{"formula": "InGaAl2Sb4", "sg": "I-4", "case": "Si substituting for In, 1 in 5", "xc": "DFT (r2SCAN)", "unit-cell edge length a [angstrom]": 6.246, "c [angstrom]": 12.52, "average nearest-neighbor distance at the 4-coordinate dopant site [angstrom]": 2.646, "atomic volume change ΔΩ/Ω0 [%]": -0.283}
{"formula": "MgPbSe2 (100) surface", "sg": "C2/m", "case": "d_slab = 16.2 Å", "xc": "rVV10", "ionization energy [eV]": 4.5}
{"formula": "La2ScPt3Si4", "sg": "P-4m2", "xc": "DFT (PBEsol)", "DOS within ~0.4 eV of EF [states/eV per atom]": 0.437}
{"formula": "FrNa2AsS4 (100) surface", "sg": "I-42m", "case": "d_slab = 7.2 Å", "xc": "SCAN+rVV10", "remark": "doubtful: it includes the strain energy of another functional's geometry", "specific surface energy [J m-2]": 0.3}
{"formula": "Ag7Cu2", "sg": "C2/m", "case": "neutral Ag vacancy (site 3 of 4), 36-atom cell", "xc": "DFT (PBEsol)", "DOS within ~0.4 eV of EF [states/eV per atom]": 0.298}
{"formula": "MnPd12Au3", "sg": "P4/mmm", "case": "neutral Pd vacancy (site 2 of 5), 32-atom cell, from the pure elements", "xc": "DFT (r2SCAN)", "formation enthalpy [eV]": 1.0}
{"formula": "HfTaSb2", "sg": "P21", "xc": "PET-OMat-S (machine-learned potential)", "Voigt–Reuss–Hill shear modulus [GPa]": 51.72, "VRH Young's modulus [GPa]": 136.0, "highest zone-center phonon frequency of the computed cell [cm-1]": 202.3, "formation energy referenced to the P213 phases of HfSb and TaSb [meV/atom]": 2.905, "Poisson's ratio νH in the Hill approximation": 0.315, "polycrystalline longitudinal sound velocity [km s⁻¹]": 4.023}
{"formula": "CaAg2SiSe4 (100) surface", "sg": "I222", "case": "d_slab = 10.6 Å", "xc": "rev-vdW-DF2", "ionization energy [eV]": 5.3}
{"formula": "MgCd3S2Se2", "sg": "Fmm2", "case": "chlorine replacing sulfur, 1 out of 8", "xc": "DFT (r2SCAN)", "unit-cell edge length a [angstrom]": 8.490, "unit-cell edge length b [angstrom]": 8.504, "c [angstrom]": 11.92, "average nearest-neighbor distance at the 4-coordinate dopant site [angstrom]": 2.775, "atomic volume change ΔΩ/Ω0 [%]": 2.033}
{"formula": "Sr6NbO8", "sg": "Fm-3m", "case": "neutral O vacancy (5-fold site), 30-atom cell", "xc": "LAK", "DOS within ~0.4 eV of EF [states/eV per atom]": 0.437}
{"formula": "Ga2AlN2As (100) surface", "sg": "Imm2", "case": "d_slab = 3.4 Å", "xc": "HSE03", "remark": "doubtful: this k-mesh is coarse for a metal", "ionization energy [eV]": 4.2}
{"formula": "Pt3NiO8", "sg": "R-3m", "case": "two-dimensional structure, 2 monolayers", "xc": "DFT (PBEsol)", "ionization energy [eV]": 7.2}